First-principles data

When Sc₄Sb₄SeS₃ (space group I4mm, No. 107) is calculated with PET-OMAD-S (machine-learned potential), the E_form is -1.12 eV/atom. We ran DFT-r2SCAN on Cd₃Zn₂Se₃Te₂ (space group Cm, No. 8) and found that its E_form is -0.68 eV/atom. We ran r²SCAN+D3(BJ) on In₄Sn₄BiSb₃ (space group P-43m, No. 215) (remark: doubtful: it includes the strain energy of another functional's geometry) and found that its E_form is 0.19 eV/atom. When Hf₆CuZn₅ (space group Immm, No. 71) is calculated with DFT-PBEsol, the E_form is -0.19 eV/atom. We ran PET-OMat-S (machine-learned potential) on V₈Sn (space group I4/mmm, No. 139) and found that its E_form is -0.02 eV/atom. When Ga7AlP4As4 (space group R3m) is calculated with DFT-r2SCAN, the E_form is -0.50 eV/atom. When Y₂SiSe (space group R-3m, No. 166) is calculated with r²SCAN+D3(BJ), the E_form is -1.56 eV/atom. When TaMo₃S₄Se₄ (space group Pm, No. 6) is calculated with DFT (LDA) (remark: doubtful: it includes the strain energy of another functional's geometry), the E_form is -0.93 eV/atom. We ran r²SCAN+D3(BJ) on Sc₂BiSbTe₆ (space group Pm, No. 6) and found that its E_form is -0.81 eV/atom. We ran PET-MAD-S 1.6 (machine-learned potential) on RaI₄ (space group P-1, No. 2) and found that its E_form is -1.37 eV/atom. We ran DFT (LDA) on Cd₂Zn₂Se₃Te (space group Pm, No. 6) (remark: doubtful: it includes the strain energy of another functional's geometry) and found that its E_form is -0.52 eV/atom. We ran DFT-PBEsol on Hf3Zr4TaN8 (space group P3m1) and found that its E_form is -1.85 eV/atom. We ran DFT-HSE06 on RuPt₅ (space group Amm2, No. 38) (remark: doubtful: it includes the strain energy of another functional's geometry) and found that its E_form is 0.12 eV/atom. We ran DFT (LDA) on CsRb3Au4O4 (space group Imm2) (remark: doubtful: it includes the strain energy of another functional's geometry) and found that its E_form is -0.94 eV/atom. We ran MACE-MPA-0 (machine-learned potential) on CoNi₂ (space group C2/c, No. 15) and found that its E_form is 0.00 eV/atom. When NaAg₃ZrSe₄ (space group P-43m, No. 215) is calculated with DFT-r2SCAN, the E_form is -0.83 eV/atom. When Hf₂TaMoSi₂ (space group Pmc2₁, No. 26) is calculated with DFT-PBEsol, the E_form is -0.78 eV/atom. We ran DFT-PBEsol on L12 VPd₃ (remark: not the ground state) and found that its E_form is -0.25 eV/atom. We ran vdW-DF3-opt2 on Sc₅SnBi₄ (space group I4/m, No. 87) (remark: doubtful: it includes the strain energy of another functional's geometry) and found that its E_form is -0.68 eV/atom. We ran SevenNet-0 (machine-learned potential) on CuIn₂PSe₂ (space group I-4m2, No. 119) and found that its E_form is -0.38 eV/atom. When ZnPb₃Se₄ (space group Pm-3m, No. 221) is calculated with MACE-MPA-0 (machine-learned potential), the E_form is -0.43 eV/atom. When ErFe₂Si₂ (space group I4/mmm, No. 139) is calculated with DFT-r2SCAN (remark: doubtful: it includes the strain energy of another functional's geometry), the E_form is -0.58 eV/atom. When Ra₂AsI (space group R-3m, No. 166) is calculated with OFR2 (remark: doubtful: it includes the strain energy of another functional's geometry), the E_form is -1.57 eV/atom. We ran DFT (LDA) on V₃Ru (space group Fm-3m, No. 225) (remark: doubtful: it includes the strain energy of another functional's geometry) and found that its E_form is -0.26 eV/atom. We ran rVV10 on a sheet of Mn2GeI6 (space group P-31m) (1 layer) (remark: not the ground state) and found that its E_form is -0.63 eV/atom. When Yb₂PdIr₃ (space group R-3m, No. 166) is calculated with DFT-r2SCAN (remark: doubtful: two programs disagree under PBEsol), the E_form is -0.79 eV/atom. We ran r²SCAN+D3(BJ)-ATM on Ba₅Bi₂O₂ (space group C2/m, No. 12) and found that its E_form is -1.88 eV/atom. When Ti₂Sn (space group I4/mmm, No. 139) is calculated with r²SCAN+SOC, the E_form is -0.35 eV/atom. We ran PET-OMAD-S (machine-learned potential) on IrB3 (space group P-6m2) and found that its E_form is -0.06 eV/atom. We ran MS-B86bl on Zn2HfO4 (space group C2/m) and found that its E_form is -2.15 eV/atom. When La₂Pd₂Al₃GaGe₂ (space group C2, No. 5) is calculated with DFT-PBEsol (remark: doubtful: it relaxed to a cell whose proportions differ from the given one's by over 8%), the E_form is -0.75 eV/atom. We ran r²SCAN+D3(BJ)+SOC on K₂Ag₂GeS₄ (space group Fddd, No. 70) (remark: doubtful: it includes the strain energy of another functional's geometry) and found that its E_form is -0.85 eV/atom.